First-principles data

compound, system, theory, remark, initial-state In 1s core-level binding energy shift relative to the In average in the defect-free film [eV], initial-state ΔBE(In 1s) vs. the same atom without the defect [eV]
a-InGaZnO4 model prepared by cooling at 270 K/ps, "In atom (bonded to 6 O; to 5 O without the defect; 2.74 Å from the defect) at interstitial H (charge +1; as a hydroxyl; nearest metals In at 2.7 Å, Zn at 2.8 Å, In at 2.8 Å, In at 3.1 Å and In at 3.1 Å)", r2SCAN meta-GGA, "not checked against measurements; a learned potential made the glass; includes a lasting rearrangement of the glass; without the cell's charged background, about 0.2 eV higher per unit of positive charge; with the core hole its sign may differ", -0.02, -0.05
amorphous 2:1:1 indium-gallium-zinc oxide, "In atom (bonded to 6 O; 3.83 Å from the defect) at an O vacancy (charge +2; the missing O was bonded to 1 In, 1 Ga and 2 Zn; nearest metals Zn at 1.9 Å, Ga at 2.0 Å, In at 2.0 Å, Zn at 2.7 Å and Zn at 3.7 Å)", r2SCAN meta-GGA, "not checked against measurements; a learned potential made the glass; includes a lasting rearrangement of the glass; without the cell's charged background, about 0.2 eV higher per unit of positive charge; with the core hole its sign may differ", 0.11, -0.08
amorphous In-Zn mixed oxide with a molar In-to-Zn ratio of 1:3, "In atom (bonded to 4 O and 1 H; to 5 O without the defect; 1.87 Å from the defect) at an O vacancy holding one H (charge +1; as H on metal; the missing O was bonded to 2 In and 2 Zn; nearest metals Zn at 1.8 Å, In at 2.2 Å, In at 2.4 Å, Zn at 2.6 Å and Zn at 3.0 Å)", r2SCAN meta-GGA, "not checked against measurements; a learned potential made the glass; without the cell's charged background, about 0.2 eV higher per unit of positive charge; with the core hole its sign may differ", 0.33, 0.37
amorphous In-Ga mixed oxide with a molar In-to-Ga ratio of 2:1, "In atom (bonded to 6 O; to 5 O without the defect; 3.72 Å from the defect) at an O vacancy holding one H (charge +1; as H on metal; the missing O was bonded to 1 In and 2 Ga; nearest metals Ga at 2.1 Å, Ga at 2.5 Å, In at 3.1 Å, Ga at 3.2 Å and Ga at 3.6 Å)", r2SCAN meta-GGA, "not checked against measurements; a learned potential made the glass; without the cell's charged background, about 0.2 eV higher per unit of positive charge; with the core hole its sign may differ", -0.07, -0.06